First-principles data

monoclinic gallium oxide, (O(i)–O(i)) defect complex, -1 charge state, S = 1/2, near-Ci symmetry by PBEsol on HSE06 geometries (remark: this charge is never the stable one) → N↑ − N↓ summed over all Ga atoms 0.00 electrons, N↑ − N↓ summed over all O atoms 1.00 electrons
IGZO (P2/m, #10), vanadium substituting for Ga, spin-1/2 centre with charge +1 and pseudo-Cs symmetry, Ga/Zn row-ordered structure by DD-PBE0 on HSE06 geometries → N↑ − N↓ summed over all Ga atoms 0.00 electrons, N↑ − N↓ summed over all In atoms 0.01 electrons, N↑ − N↓ summed over all O atoms 0.02 electrons, N↑ − N↓ summed over all V atoms 0.97 electrons, N↑ − N↓ summed over all Zn atoms 0.00 electrons
wurtzite GaN (P63mc), interstitial Ga, charge +2, spin 1/2, about C3v symmetry by DD-PBE0 on HSE06 geometries → N↑ − N↓ summed over all Ga atoms 0.46 electrons, N↑ − N↓ summed over all N atoms 0.54 electrons